CaIrIn4 in Pmma (r2SCAN structure, axes b < c < a) was studied in r2SCAN meta-GGA, where its ballistic conductance per area (across the (001) plane) equals 0.205 ×10¹⁵ S/m², its ballistic conductance per area (across the (100) plane) equals 0.206 ×10¹⁵ S/m², its ballistic conductance per area (across the (010) plane) equals 0.308 ×10¹⁵ S/m², its ballistic conductance per area (across the (110) plane) equals 0.294 ×10¹⁵ S/m², its ballistic conductance per area (across the (101) plane) equals 0.214 ×10¹⁵ S/m² and its ballistic conductance per area (across the (011) plane) equals 0.294 ×10¹⁵ S/m².

Al in Fm-3m, no. 225 (under [110] uniaxial tensile stress) was studied in RPBE, where its true tensile stress (at 1% tensile strain) equals 0.73 GPa, its true tensile stress (at 2.5% tensile strain) equals 1.69 GPa, its true tensile stress (at 5% tensile strain) equals 3.01 GPa, its true tensile stress (at 7.5% tensile strain) equals 3.87 GPa, its true tensile stress (at 10% tensile strain) equals 4.28 GPa and its true tensile stress (at 12.5% tensile strain) equals 4.47 GPa.

the gas-phase dissociative electron attachment e⁻ + SiMe2Br2 → SiMeBr2 + CH3⁻ was studied in B2GP-PLYP-D3(BJ)//ωB97X-D3(BJ) (remark: not checked against measurements), where its thermochemical threshold energy at 0 K equals 3.85 eV.

The band of the C-H stretch of CH3 bonded to N (mixed with the antisymmetric C-H stretch of CH3 bonded to C; the higher in wavenumber of 2 such; 2 modes per cell) at the reacting site after the step N-H* + Hf(NEtMe)4 → N-Hf(NEtMe)3* + HNEtMe on α-cristobalite SiO2(101) with 4.9 NH2 per nm² (1.6 nm² cell) was studied in r2SCAN+rVV10 (remark: not checked against measurements; one of several forms of this termination; the product may have lower forms), where its infrared intensity (per cell, field normal to the surface) equals 5.2 km/mol.

Within harmonic transition-state theory on rev-vdW-DF2, the Langmuir–Hinshelwood step MoO2I2* + AlH2* → AlH2I* + MoO2I* on Mo(110) (remark: this method missed its lab check on barriers; no saddle, and the path may rise further) is found to have a log10 of the forward rate constant in s⁻¹ (200 °C, per site at unit coverages) of -0.2, a log10 of the forward rate constant in s⁻¹ (300 °C, per site at unit coverages) of 1.9 and a log10 of the forward rate constant in s⁻¹ (400 °C, per site at unit coverages) of 3.4.

Within RPBE, two hcp ruthenium(0001) electrodes joined by 3.5 chlorine atoms per square nanometre (bottom layer named first, in-plane close-packed directions parallel) (remark: the same calculation in r2SCAN missed its lab check; an idealized interface; the parted faces rebuild; a lower structure may exist) is found to have a work of separation (at the weakest cut) of 2.46 J/m².

The reaction O-TiCl3* + H2O → O-TiCl2(OH)* + HCl (co-reactant's ligand exchange; following O-H* + TiCl4 → O-TiCl3* + HCl; the grafted Ti is bonded to one O and one OH of the surface) on amorphous InGaZnO4 with 6.9 OH per nm² (1.16 nm² cell) was studied in rev-vdW-DF2//r2SCAN+rVV10 (remark: not checked against measurements; one patch of a glass that a learned potential made), where its adsorption energy before reaction (negative if bound) equals -0.70 eV, its reaction energy (from the separated reactants to the separated products) equals 0.04 eV, its reaction energy (from the separated reactants to the adsorbed products, before desorption) equals -0.31 eV and its desorption energy of the gaseous product equals 0.35 eV.

Within rev-vdW-DF2//r2SCAN+rVV10, the reaction [C6H6N]* + MoCl5 → Cl* + [C6H6N]MoCl4 at a full inhibitor layer of aniline (bound by aniline + OH* → C6H6N* + H2O; 4.5 per nm²) on OH-terminated amorphous Al2O3 (7.2 OH nm⁻²) (1.11 nm² surface unit cell) (remark: not checked against measurements; a higher saddle may lie on the way; from a constrained structure, not a true saddle; one patch of a glass that a learned potential made; the constraint may raise the top; the slab has a lower form) is found to have a transition-state energy (relative to the separated reactants) of 2.18 eV and an activation barrier (from the adsorbed state) of 2.74 eV.